SOGGA11 predicts that LaScS2 (P4/mmm) has a density of states within about 0.2 eV of the Fermi level of 0.600 states/eV per atom and a mean Fermi velocity of 6.029 10⁵ m/s. HSE predicts that Zr2PdSb3 (P-4m2) (biaxial ε_∥ = +3%, (001) plane) has a density of states within about 0.2 eV of the Fermi level of 0.416 states/eV per atom, an energy relative to the unstrained cell of 21.54 meV/atom and a mean in-plane stress, positive in tension of 4.895 GPa. GGA-PBEsol predicts that BaRh2Cu (R-3m) has a density of states within about 0.2 eV of the Fermi level of 1.039 states/eV per atom, a mean Fermi velocity of 1.742 10⁵ m/s, a shear modulus (Hill average) of 33.23 GPa, a Young's modulus (Hill average) of 87.95 GPa, an elastic constant C11 of 218.4 GPa and an elastic constant C12 of 79.59 GPa. r2SCAN+SOC gives ScCu4Cd (F-43m) (biaxial ε_∥ = +2.4%, (110) plane) a density of states within about 0.2 eV of the Fermi level of 0.477 states/eV per atom, an energy relative to the unstrained cell of 11.71 meV/atom and a mean in-plane stress, positive in tension of 5.184 GPa. LDA (VWN) predicts that MnOsAl (P4/nmm) ([100] axis strained by +2%, remaining dimensions unchanged) has a density of states within about 0.2 eV of the Fermi level of 0.939 states/eV per atom. WC gives TiCo2Si (Fm-3m) a density of states within about 0.2 eV of the Fermi level of 0.382 states/eV per atom, a mean Fermi velocity of 2.689 10⁵ m/s, a spin polarisation near the Fermi level of 39.00 % and a largest spin moment on one atom of 1.001 μB. vdW-DF2 gives NiCuAl2 (P-6m2) a density of states within about 0.2 eV of the Fermi level of 0.362 states/eV per atom and a mean Fermi velocity of 6.198 10⁵ m/s. HSE predicts that Mo4PdSi5 (P4/mmm) (using the Ru4PdSi5 cell parameters) (remark: doubtful) has a density of states within about 0.2 eV of the Fermi level of 0.709 states/eV per atom.